[r2SCAN meta-GGA] In3SbP2As2 [Amm2]: formation enthalpy = -0.11 eV/atom